Calculated properties

crystal, case, method, remark, Hf 4f7/2 BE shift from the substrate signal [eV]
bare monoclinic-phase HfO2 (001) substrate, "surface Hf atom (bonded to 6 O, and to O of the adsorbate; 1.2 Å below the adsorbate-free surface's top heavy atom) beside adsorbed atomic O, adsorbate coverage of 0.95 per nm²", PBEsol ΔSCF on r²SCAN+rVV10 geometries, "its lab check passed, but had no case like this; the surface is metastable, as it has a lower form; less sure for a transition metal in a compound", -0.02